Computed values

With r2SCAN, we obtain for a neutral In vacancy (site 4 of 6) in In6AlP3As4 (Cm) (42-atom cell, from the pure elements) (remark: doubtful: the cells may differ in a second way, such as a distortion that only some of them made, so their differences needn't come from the stated change) a defect formation energy of 1.83 eV.
Calculations on a neutral calcium vacancy (V_Ca) (next to 12 Al, 1 Ca and 3 La) in rhombohedral Ca₃LaAl₈ (R3m) (48-atom cell, chemical potentials of the pure elements) with r²SCAN-L (remark: doubtful: it includes the strain energy of another functional's geometry) yield a defect formation energy of 1.70 eV.
Calculations on a neutral strontium vacancy (V_Sr) in tetragonal SrCaMnO₄ (I4mm) (28-atom cell, chemical potentials of the pure elements) with r²SCAN+rVV10 yield a defect formation energy of 9.62 eV.
Calculations on a neutral germanium vacancy (V_Ge) (6-fold site) in rhombohedral Ga₆Ge₅ (R3̄c) (44-site supercell, μ_Ga at the Ga-rich limit) with SCAN (remark: doubtful: it includes the strain energy of another functional's geometry) yield a defect formation energy of 1.41 eV.
With rMS-RPBEl, we obtain for a neutral Te interstitial in Ba2Bi2O2Te3 (C2/m) (27-atom cell, from the pure elements) (remark: doubtful: it includes the strain energy of another functional's geometry) a defect formation energy of 2.11 eV.
Calculations on a neutral lead vacancy (V_Pb) (site 1 of 4) in rhombohedral Mg₃Pb₄S₃Se₄ (R3m) (42-atom cell, chemical potentials of the pure elements) with PET-OMat-S (machine-learned potential) yield a defect formation energy of 1.48 eV.
With PBEsol, we obtain for a neutral Nb vacancy in Nb2Fe (I4/mmm) (27-atom cell, Nb-rich) a defect formation energy of 2.00 eV.
With PET-OMat-S (machine-learned potential), we obtain for a neutral silicon-on-iridium antisite defect (Si_Ir) in orthorhombic IrCo₃Si₂ (Pmc2₁) (24-atom cell, chemical potentials of the pure elements) a defect formation energy of 0.75 eV.
With vdW-DF3-opt2, we obtain for a neutral native tellurium interstitial (Teᵢ) in monoclinic GeBiSbTe₄ (P2) (28-atom cell, chemical potentials of the pure elements) (remark: doubtful: it includes the strain energy of another functional's geometry) a defect formation energy of 0.53 eV.
Calculations on a neutral indium-on-antimony antisite defect (In_Sb) (site 2 of 3) in trigonal In₅AlAs₃Sb₃ (P3m1) (36-atom cell, chemical potentials of the pure elements) with PET-OMat-S (machine-learned potential) yield a defect formation energy of 1.19 eV.
Calculations on a neutral calcium-on-cobalt antisite defect (Ca_Co) in rhombohedral CaCoC₂O₆ (R3̄) (40-atom cell, chemical potentials of the pure elements) with r2SCAN yield a defect formation energy of -4.75 eV.
Calculations on a neutral sulfur vacancy (V_S) in rhombohedral Y₈GeAs₄S₃ (R3̄m) (32-atom cell, chemical potentials of the pure elements) with PET-MAD-S 1.6 (machine-learned potential) yield a defect formation energy of 5.08 eV.
With r²SCAN+D3(BJ), we obtain for a neutral chlorine vacancy (V_Cl) in a sheet of LaH₂Cl (72-atom cell, chemical potentials of the pure elements) a defect formation energy of 4.55 eV.
Calculations on a neutral native barium interstitial (Baᵢ) in cubic BaSrMg₄ (F4̄3m) (24-atom cell, chemical potentials of the pure elements) with r²SCAN+SOC yield a defect formation energy of 2.35 eV.
With r2SCAN, we obtain for a neutral O interstitial in LaMnSbO6 (P312) (27-atom cell, from the pure elements) (remark: doubtful: it includes the strain energy of another functional's geometry) a defect formation energy of 1.43 eV.
Calculations on a neutral Rh vacancy (next to 2 In and 10 Rh) in Rh7In (Fm-3m) (32-atom cell, In-rich) with PBEsol yield a defect formation energy of 1.71 eV.
Calculations on a neutral aluminum vacancy (V_Al) (site 3 of 5) in orthorhombic Pt₃NiCuAl₇ (Amm2) (24-atom cell, chemical potentials of the pure elements) with optB88-vdW (remark: doubtful: it includes the strain energy of another functional's geometry) yield a defect formation energy of 2.86 eV.
With r2SCAN, we obtain for a neutral titanium-on-hafnium antisite defect (Ti_Hf) in tetragonal Hf₄TiCN₄ (I4/m) (30-atom cell, chemical potentials of the pure elements) a defect formation energy of 0.06 eV.
With LAK, we obtain for a neutral antimony-on-phosphorus antisite defect (Sb_P) in trigonal InAlPSb (P3m1) (36-atom cell, chemical potentials of the pure elements) (remark: doubtful: it includes the strain energy of another functional's geometry) a defect formation energy of 0.42 eV.
Calculations on a neutral nickel vacancy (V_Ni) (next to 4 Fe, 4 Ni and 4 Pt) in orthorhombic Fe₃Pt₂Ni₃ (Pmmm) (32-atom cell, chemical potentials of the pure elements) with PET-OMat-S (machine-learned potential) yield a defect formation energy of 1.54 eV.
Calculations on a neutral aluminum-on-iron antisite defect (Al_Fe) in tetragonal FeAl₂B₂ (P4/mbm) (40-atom cell, chemical potentials of the pure elements) with SevenNet-l3i5 (machine-learned potential) yield a defect formation energy of 2.44 eV.
With PBEsol, we obtain for a neutral scandium vacancy (V_Sc) in tetragonal Mg₂Sc₂Ag₃Zn (P4̄m2) (32-atom cell, chemical potentials of the pure elements) a defect formation energy of 2.23 eV.
With PBEsol, we obtain for a neutral iron vacancy (V_Fe) (site 1 of 2) in hexagonal LaFe (P6₃/mmc) (32-site supercell, μ_Fe at the Fe-rich limit) a defect formation energy of 1.17 eV.
With rVV10, we obtain for a neutral native antimony interstitial (Sbᵢ) in triclinic InSb₅Te₉ (P1) (30-atom cell, chemical potentials of the pure elements) a defect formation energy of 1.76 eV.
With HSE06, we obtain for a neutral titanium vacancy (V_Ti) (site 3 of 5) in trigonal Ti₅NbC₂N₄ (P3m1) (48-atom cell, chemical potentials of the pure elements) (remark: doubtful: it includes the strain energy of another functional's geometry) a defect formation energy of 3.04 eV.
With PBEsol, we obtain for a neutral native boron interstitial (Bᵢ) in tetragonal ZrCrB (P4/nmm) (24-atom cell, chemical potentials of the pure elements) a defect formation energy of 1.23 eV.
Calculations on a neutral platinum-on-iridium antisite defect (Pt_Ir) in rhombohedral Sc₄IrPt₂Zn (R3̄m) (32-atom cell, chemical potentials of the pure elements) with SevenNet-0 (machine-learned potential) yield a defect formation energy of -0.42 eV.
With PET-OMat-S (machine-learned potential), we obtain for a neutral indium vacancy (V_In) (site 4 of 5) in monoclinic In₅AlAs₂Sb₄ (Pm) (24-atom cell, chemical potentials of the pure elements) a defect formation energy of 2.78 eV.
Calculations on a neutral Ge vacancy (site 1 of 4) in SnGe4S2Se3 (R3m) (40-atom cell, from the pure elements) with LDA yield a defect formation energy of 0.41 eV.
With BLYP, we obtain for a neutral aluminum vacancy (V_Al) in orthorhombic ScGa₂AlN₄ (Cmmm) (32-atom cell, chemical potentials of the pure elements) (remark: doubtful: it includes the strain energy of another functional's geometry) a defect formation energy of 7.57 eV.
With HSE06, we obtain for a neutral tantalum vacancy (V_Ta) in monoclinic Ta₂W₃Mo₂ (C2/m) (28-atom cell, chemical potentials of the pure elements) (remark: doubtful: it includes the strain energy of another functional's geometry) a defect formation energy of 4.27 eV.
With r²SCAN+D4, we obtain for a neutral sodium vacancy (V_Na) in tetragonal CsRbNa₂S₂ (P4mm) (48-atom cell, chemical potentials of the pure elements) a defect formation energy of 3.07 eV.